Simulation summary

With RPA@r2SCAN, we obtain for IrRu3 (space group Imm2) a ΔE_mix vs. P63/mmc Ru and P63/mmc Ir of -55.67 meV/atom.